LAK on r²SCAN geometries predicts that a Zn atom (bonded to 4 O at 1.94 to 2.14 Å) in low-density amorphous InGaZnO₄ (5.53 g/cm³) (undefected host, quenched structure no. 5) (remark: such values missed their lab check; a learned potential made the glass) has a ⁶⁷Zn quadrupolar coupling constant C_Q of -19.5 MHz.
LAK on r²SCAN geometries gives a Ga atom (bonded to 4 O; to 5 O without the defect; 2.49 Å from the defect) at an O vacancy (charge 0; the missing O was bonded to 1 In and 2 Ga; nearest metals In at 1.7 Å, Ga at 1.8 Å, Ga at 2.5 Å, Ga at 3.3 Å and In at 3.4 Å) in amorphous oxide of In and Ga in the atomic ratio 2:1 (remark: such values missed their lab check; a learned potential made the glass; includes a lasting rearrangement of the glass) a ⁷¹Ga quadrupole coupling constant (C_Q) of 21.4 MHz.
rev-vdW-DF2//r²SCAN+rVV10 predicts that the reaction MoO2Br2 → MoOBr2* + O* on clean Mo(110) (surface cell area 1.12 nm²) (remark: not checked against measurements) has an energy change of reaction from isolated reactants to adsorbed products of -5.46 eV.
HSE06 on r²SCAN geometries predicts that an In atom (bonded to 6 O; 3.70 Å from the defect) at interstitial H (charge -1; as H on metal; nearest metals In at 1.8 Å, Ga at 1.9 Å, In at 2.8 Å, In at 3.0 Å and In at 3.2 Å) in non-crystalline In–Ga–Zn oxide with [In]:[Ga]:[Zn] = 3:1:1 (remark: such values missed their lab check, which had only other elements; a learned potential made the glass; usually not the lowest form at this charge) has an indium-115 quadrupolar coupling C_Q of 125 MHz.
r2SCAN gives an In atom (bonded to 7 O; to 6 O without the defect; 3.18 Å from the defect) at interstitial H (charge +1; as a hydroxyl; nearest metals In at 2.7 Å, In at 2.7 Å, In at 2.9 Å, Ga at 2.9 Å and In at 3.0 Å) in amorphous oxide of In and Ga in the atomic ratio 1:1 (remark: such values missed their lab check, which had only other elements; a learned potential made the glass) an indium-115 quadrupolar coupling C_Q of -188 MHz and an asymmetry parameter η of the electric field gradient tensor of 0.19.
PBEsol ΔSCF on HSE06 geometries gives an Al atom (bonded to 5 O at 1.75 to 1.94 Å; 1.6 Å into the amorphous Al2O3 from the interface at the C face (000-1) of 4H-SiC) in a stack of Al2O3 on 4H-SiC(0001) (remark: atoms' shifts narrowly missed their lab check; one small model of the interface; the frozen core made Al's shifts 12% off in test molecules) an Al 2p core-level shift with respect to the mean binding energy in the a-Al₂O₃ interior of -0.36 eV, an initial-state Al 2p core-level shift with respect to the average line position inside the a-Al₂O₃ of -0.09 eV and a final-state term of ΔEB(Al 2p) relative to the mean line inside the a-Al₂O₃ of -0.27 eV.
r²SCAN+rVV10 gives single Rh atom on free-standing monolayer 1H-MoTe₂ with one Te of the top layer substituted by O (remark: this method missed its lab check) a maximum binding energy over all sites, relative to the free atom (positive = bound) of 3.75 eV, a saddle-point energy for permeation relative to the free atom of -2.54 eV, a relative energy of the deepest site (zero: Rh atom in its bulk) of 2.04 eV, an E_f of the penetration transition state (μ_Rh = bulk Rh) of 3.25 eV, a lowest-energy-site energy with respect to an adatom on the pristine monolayer of -0.67 eV and an energy at the through-sheet saddle point with respect to an adatom on the defect-free sheet of 0.53 eV.
r²SCAN-D4//PBE0-D3(BJ) predicts that the gas-phase reaction BiCl2(NCO) → BiCl2 + NCO (remark: not checked against measurements) has an enthalpy of bond dissociation at 298 K of 279.8 kJ/mol.
ωB97M-V/C-PCM//B3LYP-D4 with no outer waters gives [Ni(H₂O)₆]²⁺ + C₂H₃N ⇌ [Ni(C₂H₃N)(H₂O)₅]²⁺ + H₂O in water (ligand, in any protonation state: acetonitrile) (remark: the same calculation in ωB97M-V/SMD missed its lab check) a base-10 logarithm of the binding constant K at 25 °C of -0.2.
PBEsol gives O interstitial at the (112)[1-10] symmetric tilt GB in θ-CuAl₂ (1 solute atom per 0.83 nm²) (remark: not checked against measurements; the fracture surfaces are metastable) a solute-induced change in the work of separation per solute atom in the Rice-Wang model, lowest-energy site on either fracture surface (negative = embrittling) of -0.27 eV.
HSE06 + Boltzmann transport with a constant relaxation time gives 413 MAX phase AlTi₄N₃ (DFT-r2SCAN optimised crystal structure) (remark: the same calculation in r2SCAN missed its lab check on Hall coefficients for a constant mean free path; a component's sign depends on the scattering that is assumed) an ordinary low-field Hall coefficient RH for B ∥ a at 295 K (negative for electrons) of -15.9 ×10⁻¹⁰ m³/C, a low-field ordinary Hall coefficient RH at 295 K for B ∥ c of -4.17 ×10⁻¹⁰ m³/C and a direction-averaged initial slope dρ_H/dB of the ordinary Hall resistivity at 295 K (negative if electron-like) of -12.0 ×10⁻¹⁰ m³/C.
r²SCAN molecular dynamics gives one impact of a neutral 5 eV H atom on Si(100)-2×1 fully covered by Br-Si-Si-Br dimers (incident along the normal, aimed at a point 0.1 Å from the highest Si atom, on a line that passes 0.77 Å from Br 2.1 Å above the top and 0.10 Å from Si at the top, slab at 0 K, depths below the host's highest atom, negative above it) (remark: the total energy wasn't well conserved; one trajectory, not a mean) a ΔE_pot(t = 13.3 fs) of 0.31 eV, a ΔE_pot(t = 15.5 fs) of 2.15 eV, a ΔE_pot(t = 16.2 fs) of 4.04 eV, a ΔE_pot(t = 41.7 fs) of 0.29 eV, a ΔE_pot(t = 74.4 fs) of 0.53 eV and a ΔE_pot(t = 108.9 fs) of 1.60 eV.
HSE06-D3(BJ)//r²SCAN+rVV10 gives the reaction O-H* + O-Hf(MeCp)2(OMe)* → (O)2Hf(MeCp)2* + MeOH (later ligand exchange; following O-H* + Hf(MeCp)2Me(OMe) → O-Hf(MeCp)2(OMe)* + CH4; the grafted Hf is bonded to one O of the surface) on amorphous SiO₂ surface with an OH density of 4.1 nm⁻² (1.45 nm² supercell) (remark: r2SCAN+rVV10 missed its lab check on barriers; one patch of a glass that a learned potential made) an activation energy of 0.95 eV, an Ea,rev (from adsorbed products) of 0.26 eV and an overall energy barrier including desorption (largest rise from any state to a later one) of 1.00 eV.
r²SCAN+rVV10 predicts that La,Y-codoped m-ZrO₂ (P21/c), 6.25% La and 6.25% Y per cation site, compensating V_O on 3.12% of O sites (σ = 0, single SQS configuration, Zr₂₈La₂Y₂O₆₂) has a one third of the trace of the static dielectric tensor at fixed strain of 20.6, an ε_min^S (static, smallest principal value) of 17.6, an intermediate principal value of the clamped static dielectric tensor of 21.1 and a highest principal component of the static clamped-strain permittivity of 23.0.
r²SCAN+rVV10 gives the reaction Hf(MeCp)2Me(OMe) → Hf(MeCp)2(OMe)* + Me* (Hf(MeCp)2Me(OMe) = methoxo(methyl)bis(methylcyclopentadienyl)hafnium) on pristine amorphous Al₂O₃ (surface cell area 1.11 nm²) (remark: one patch of a glass that a learned potential made) a d_Hf-O (new bond, product state) of 2.02 Å and a d_C-Al (new bond, product state) of 1.99 Å.
RPBE gives the Ti adatom on Al-terminated Cmmm Al2Ti(110) (ideal cut, lowest-energy termination, with the a axis shorter than b) (remark: the same calculation in r2SCAN missed its lab check on pure metals' adatoms; its lowest form is Ti on Al's site plus Al adatom; a lower path may exist; uses lower magnetic states in which it wasn't relaxed; this ideal face wouldn't be stable in equilibrium) a barrier height for migration along the [001] direction of 1.19 eV, an Ea of diffusion ∥ [001], formation energy included, stoichiometric crystal at 300 °C of 1.86 eV, a migration energy barrier Em along [001] with respect to the path's lowest metastable configuration of 1.03 eV and an E_saddle (along [001], relative to the unreconstructed defect) of 0.99 eV.
transition-state theory on optB88-vdW//r²SCAN+rVV10 predicts that HfCl4 adsorbed on a full inhibitor layer of (dimethylamino)trimethylsilane (bound by SiMe3(NMe2) + H* → SiC3H9* + C2H7N; 2.5 per nm²) on amorphous Si₂N₂O functionalized with NH₂ at 1.7/nm², OH at 3.4/nm² and NH at 3.4/nm² (surface cell area 1.18 nm²) (remark: not checked against measurements; one patch of a glass that a learned potential made; the slab has a lower form; with estimated vibrations) has a log10 k_des (k_des in s⁻¹) for desorption of the intact molecule at 150 °C of 12.4.
r²SCAN+rVV10//rev-vdW-DF2 gives the surface reaction SiCl₃F(ads) → SiCl₃(ads) + F(ads) on C49-TiSi₂(021) with Si termination (lattice parameters a < c < b) (remark: not checked against measurements) a reaction energy with each species adsorbed separately of -0.64 eV.
PBEsol predicts that P42/nmc tetragonal ZrO₂ containing 6.25% cerium on the metal sites (Zr₃₀Ce₂O₆₄ SQS supercell, one configuration, matched to the polar phase's (111) plane at -3% biaxial strain, own lowest-energy orientation) (remark: the same calculation in r2SCAN+rVV10 missed its lab check; the tetragonal cell is distorted, and is tetragonal only on average) has an energy relative to the polar o-phase (Pca2_1) film of -43.1 meV per formula unit.
rev-vdW-DF2 gives CF₃ adsorbed on the clean Rh(111) surface (molecular adsorption, coverage 1.01 nm⁻²) (remark: the same calculation in r2SCAN+rVV10 missed its lab check) a ΔE_ads (negative means binding) of -2.29 eV.
transition-state theory on optB88-vdW//r²SCAN+rVV10 predicts that the reaction Ru(chd)(CO)3 → Ru(chd)(CO)2* + CO* (Ru(chd)(CO)3 = tricarbonyl(1,3-cyclohexadiene)ruthenium) at a full inhibitor layer of acetylacetone (enol) (bound by Hacac → C5H7O2* + ½ H2; 3.4 per nm²) on bare (100) face of TiN (surface cell area 1.78 nm², p = 10 Pa) (remark: not checked against measurements; from a constrained structure, not a true saddle; with estimated vibrations) has a log10 γ (γ = reaction probability per collision) at 250 °C of -32.9.
r²SCAN + a Boltzmann size-effect model predicts that beta-brass (CuZn) in #221 (monocrystalline with (001) top facet, current flow along [100], zero surface specularity) (remark: not checked against measurements; its bulk resistivity comes from a calculation that missed its lab check) has a resistivity of a 5 nm wide square wire at 295 K of 15.7 μΩ cm, a resistivity of a 10 nm wide square wire at 295 K of 9.96 μΩ cm and a resistivity of a 20 nm wide square wire at 295 K of 7.00 μΩ cm.
HSE06 (partly with r²SCAN force constants) + T-matrix and Boltzmann transport gives a Na-on-Mg substitution (NaMg) in MgO in #225 (q = -1, without phonon-carrier scattering) (remark: the same calculation in r2SCAN missed its lab check on dopants that give free carriers; the defect's scattering is probably a little low) a lattice thermal conductivity κL (300 K, 1e17 defects/cm³) of 54.9 W/(m K), a κL at room temperature with 1 × 10¹⁸ defects/cm³ of 54.8 W/(m K), a κph (T = 300 K, n_def = 1 × 10¹⁹ cm⁻³) of 54.4 W/(m K), a kph (300 K, defect conc. 1e20 cm⁻³) of 51.1 W/(m K) and a lattice thermal conductivity κL (300 K, 1e21 defects/cm³) of 36.8 W/(m K).
r²SCAN with HSE06 band edges predicts that a N-on-As substitution (NAs) in zinc blende BAs has an upper limit of the stable charge-state range of 0.00 e and a q_min (lowest stable charge state) of -1 e.